Calculated properties

[HSEsol] (100) Na4TlI5 surface (Immm, No. 71), d_slab = 9.1 Å: calculated E_g (direct) = 3.689 eV